Formula  Symmetry  Case  Functional  Lattice parameter a [Å]  Cell parameter along the b axis [Å]  c [Å]  Crystallographic density Dx [g/cc]  Average nearest-neighbor distance [Å]  Smallest first-neighbour distance of niobium [Å]
CrNbO4  Cmmm  +0.75% uniaxial strain along [010]  PBE  6.515  6.680  3.048  5.229  1.994  1.987